Simulation summary

r²SCAN gives an In atom (bonded to 5 O at 2.08 to 2.24 Å) in melt-quenched amorphous InGaZnO₄ (quench rate 270 K/ps) (defect-free, quenched sample 8) (remark: such values missed their lab check, which had only other elements; a learned potential made the glass) a QCC C_Q for In-115 of 235 MHz and a quadrupole asymmetry parameter η of 0.71.